- PtNiO$_3$ in P2$_1$/c: r2SCAN+U largest atom-resolved magnetic moment 1.65 μ_B, μ_0M_s 0.00 T, energy by which FM order is favored over the best competing order -1 meV per magnetic atom
- AlNiCo$_3$Fe$_2$Si in R3m: r2SCAN meta-GGA largest atom-resolved magnetic moment 3.11 μ_B, μ_0M_s 1.44 T, abs((N_↑ − N_↓)/(N_↑ + N_↓)) at E$_F$ 62 %, energy by which FM order is favored over the best competing order 19 meV per magnetic atom